Computed values

Calculations on a neutral N vacancy in Ti2PdN (space group R-3m) (28-atom cell, from the pure elements) with r²SCAN yield a formation energy of 4.54 eV. With r²SCAN, we obtain for the neutral hydrogen interstitial in Ni-Cu-In compound Ni₄CuIn (space group F-43m, cubic) (24-atom cell, from the pure elements) (remark: not the ground state; doubtful) a formation energy of 0.10 eV. With GGA-PBEsol, we obtain for the neutral nitrogen interstitial in Ba-La-Ir compound BaLa₈Ir₄ (space group P-1, triclinic) (26-atom cell, from the pure elements) a formation energy of -1.61 eV. Calculations on a neutral hafnium vacancy (site 1 of 3) in hafnium tungsten oxide Hf₃WO₈ (space group P2, monoclinic) (24-atom cell, from the pure elements) with LDA (remark: doubtful: it includes the strain energy of another functional's geometry) yield a formation energy of 4.46 eV. Calculations on the neutral nitrogen interstitial in Ir-Rh-Al compound IrRh₂Al₈ (space group P1, triclinic) (33-atom cell, from the pure elements) with mBEEF (remark: doubtful: it includes the strain energy of another functional's geometry) yield a formation energy of 0.01 eV. Calculations on a neutral titanium-on-tungsten antisite in titanium tungsten niobium selenide TiW₂NbSe₈ (space group P-6m2, hexagonal) (36-atom cell, from the pure elements) with LDA (remark: doubtful: it includes the strain energy of another functional's geometry) yield a formation energy of -0.92 eV. With PET-MAD-S 1.6 (machine-learned potential), we obtain for a neutral lanthanum vacancy (next to 6 S) in La₃SeS₂ (space group P-3m1, trigonal) (24-atom cell, from the pure elements) a formation energy of 2.47 eV. With r²SCAN, we obtain for a neutral Ca-on-As antisite (9-fold site) in CaMn6As4 (space group P-6m2) (33-atom cell, from the pure elements) (remark: not the ground state) a formation energy of 4.55 eV.